Calculations on the reaction [C4H6O2]H* + RuO4 → [C4H6O2]ORuO2(OH)* at a full inhibitor layer of butanoic acid (bound by nPrCOOH → C4H7O2* + ½ H2; 6.3 per nm²) on bare Ru(0001) surface (in-plane cell area 1.57 nm², pressure of the gas 10 Pa) with transition-state theory on r²SCAN+rVV10 (remark: not checked against measurements; an unconfirmed saddle; with estimated vibrations) yield a log10 of the reverse rate constant in s⁻¹ (250 °C) of -8.5 and a log10 of the reaction probability per collision (250 °C) of -10.6.